Computed values

crystal  case  method  remark  thermodynamic charge-state transition energy (0/-1) measured from the valence band top of amorphous HfO2 [eV]
N_O point defect close to the interface of amorphous HfO2 on amorphous SiO2  1.3 Å from interface 1 in a-HfO2, coordinated by 3 Hf  HISS  one site in one model; a metastable level in HSE06; the same calculation in HSE06 missed its lab check  2.62